SG4 run on WAl5 [P6_322], aluminum-site lead (Pb_Al) (site 1 of 3), 1 in every 40 substituted (remark: doubtful: it includes the strain energy of another functional's geometry) finished: substitutional energy = 2.39 eV
hybrid DFT (HSE06) run on (11-20)-oriented NaGeP surface [P6_3mc], slab thickness = 7.2 Å finished: ionization potential (IP) = 3.99 eV
DFT (r2SCAN) run on HfCoAl5 [P4/mmm], neutral Co vacancy, 28-atom cell finished: electronic DOS in a window of about ±0.4 eV centered on the Fermi energy = 0.338 states/eV per atom
DFT-PBEsol run on SnGe2SiC2 [P1] finished: average volume per atom = 16.0 Å^3/atom
DFT-PBEsol run on YInO3 (yttrium indium oxide) [P6_3cm], indium-site niobium (Nb_In), 1 in every 6 substituted finished: substitutional energy = -1.96 eV
OFR2 run on W5Mo3 [P4/mmm], neutral tungsten-site vacancy (V_W) (site 1 of 3), 32-site supercell, μ_Mo at the Mo-rich limit (remark: doubtful: it includes the strain energy of another functional's geometry) finished: E_f = 3.22 eV
hybrid DFT (HSE06) run on YB [Cmcm], (100) surface, 8.8 Å film finished: electronic DOS in a window of about ±0.2 eV centered on the Fermi energy = 0.504 states/eV per atom
hybrid DFT (HSE06) run on Ag6InSb [Pmm2], neutral silver-on-indium antisite (Ag_In), 32 atoms per supercell finished: electronic DOS in a window of about ±0.4 eV centered on the Fermi energy = 0.227 states/eV per atom
rVV10 run on Hf3SSeTe4 [P3m1], neutral hafnium-site vacancy (V_Hf) (next to 3 S), 36 atoms per supercell (remark: doubtful: the cell, or its vacuum, may be too small for this result) finished: electronic DOS in a window of about ±0.4 eV centered on the Fermi energy = 0.268 states/eV per atom
MACE-MPA-0 (machine-learned potential) run on ScAg2InO4 [P-3m1] finished: modulus of rigidity (Hill average) = 34.15 GPa, polycrystalline Young's modulus (Hill) = 92.63 GPa, c11 = 164.1 GPa, c12 = 59.61 GPa, c13 = 66.78 GPa, c33 = 282.2 GPa
PET-OMat-S (machine-learned potential) run on CaPd4In2 [I4/mcm] finished: formation energy from the elements = -0.61 eV per atom
DFT (r2SCAN) run on ScIn3S6 [R3], indium-site gallium (Ga_In) (site 1 of 3), 1 in every 12 substituted finished: calculated widest DOS gap near the Fermi level E_F = 1.856 eV, calculated gap between the highest occupied and lowest unoccupied levels = 1.856 eV
r²SCAN+SOC run on (110)-oriented Hf2Zn2Ga surface [Cmmm], slab thickness = 8.0 Å finished: electronic DOS in a window of about ±0.2 eV centered on the Fermi energy = 0.798 states/eV per atom
SCAN run on CaCo2SiP [I4mm], neutral cobalt-on-silicon antisite (Co_Si), 25-atom supercell, elemental reference states (remark: doubtful: it includes the strain energy of another functional's geometry) finished: E_f = 2.46 eV
SevenNet-l3i5 (machine-learned potential) run on HfRuGa [P-62m] finished: c44 = 36.73 GPa, Poisson's ratio (Voigt–Reuss–Hill average) = 0.422, longitudinal sound speed in the polycrystalline material = 4.356 km s⁻¹, transverse acoustic velocity v_T in polycrystalline form = 1.602 km s⁻¹, Debye temperature (elastic) = 213.3 K
r²SCAN+SOC run on CaFeCoC2 [I-4m2] finished: electronic DOS in a window of about ±0.4 eV centered on the Fermi energy = 0.401 states/eV per atom
SevenNet-l3i5 (machine-learned potential) run on TaNb3Ni4Pt4 [Pmm2] finished: modulus of rigidity (Hill average) = 29.49 GPa, polycrystalline Young's modulus (Hill) = 83.67 GPa, largest normal-mode wavenumber at the simulation cell's Brillouin-zone center = 242.5 cm-1, Poisson's ratio (Voigt–Reuss–Hill average) = 0.418, longitudinal sound speed in the polycrystalline material = 3.923 km s⁻¹, transverse acoustic velocity v_T in polycrystalline form = 1.469 km s⁻¹
DFT-PBEsol run on YIn6GaN8 [P-42m], neutral nitrogen-site vacancy (V_N) (next to 3 In and 1 Y), 32-atom supercell, elemental reference states finished: E_f = 1.59 eV
DFT (r2SCAN) run on SrTa2O6 [P4/mmm] finished: cell length a = 3.932 angstrom, c-axis length = 7.968 angstrom
DFT-PBEsol run on (010)-oriented Mg2Cd2HgS5 surface [Cm], slab thickness = 6.1 Å finished: E_vac − E_CBM = 3.92 eV
DFT-PBEsol run on (100)-oriented VW3N4 surface [Imm2], slab thickness = 4.2 Å finished: workfunction = 4.27 eV
DFT-PBEsol run on (010)-oriented VWGeSi3 surface [Amm2], slab thickness = 9.0 Å finished: electronic DOS in a window of about ±0.2 eV centered on the Fermi energy = 0.729 states/eV per atom
DFT (r2SCAN) run on Cd5HgTe6 [C2] finished: average volume per atom = 35.3 Å^3/atom
r²SCAN-L run on TaNbC2 [R3m], neutral Nb vacancy, 28-atom cell, from the pure elements (remark: doubtful: it includes the strain energy of another functional's geometry) finished: E_f = 5.70 eV
AM05 run on SrPtSb [P-6m2], neutral antimony-site vacancy (V_Sb), 24 atoms per supercell finished: electronic DOS in a window of about ±0.4 eV centered on the Fermi energy = 0.522 states/eV per atom
DFT-PBEsol run on Sc2AgAuSn2S8 [Imm2] finished: transverse acoustic velocity v_T in polycrystalline form = 2.174 km s⁻¹, Debye temperature (elastic) = 262.1 K
SevenNet-0 (machine-learned potential) run on (10-11)-oriented Cu6Zn surface [R-3], slab thickness = 4.2 Å finished: surface energy γ = 1.58 J/m2
DFT (LDA) run on (100)-oriented InGaS2 surface [P2_1/m], slab thickness = 12.7 Å (remark: doubtful: it includes the strain energy of another functional's geometry) finished: surface energy γ = 0.18 J/m2
DFT-PBEsol run on Ba2Cu3O5 [Immm], (010) surface, 7.9 Å film finished: workfunction = 3.91 eV
DFT-PBEsol run on RuPtAl4 [R-3m], Si substituting for Al (4-fold site), 1 in 16 finished: substitutional energy = 0.05 eV
DFT-PBEsol run on Ba3Y4O9 [R3], Au substituting for Y (site 4 of 4), 25% Au (remark: doubtful) finished: c-axis length = 25.24 angstrom, average distance from the dopant site to its 6 nearest neighbors = 2.209 angstrom, relative variation of the volume per atom = -2.141 %
HISS run on Mn2SnS6 [C2/m], sheet, 1 layer finished: E_vac − E_CBM = 5.63 eV